Calculated properties

crystal & theory & remark & result \\
\hline
monolayer ZrSe2 on IrO2(110) & r2SCAN+rVV10 with HSE06 band edges & this method failed a lab check: a barrier's change between two contacts, against spectra & n-type barrier height 0.674 eV; p-type barrier height 0.368 eV \\
amorphous SiO2/largely crystalline HfO2 with a layer of Mo-Zr oxide containing 50% Mo and 50% Zr & r2SCAN with HSE06's opening & a learned potential made the glass & calculated bandgap (slab calculation) 3.401 eV \\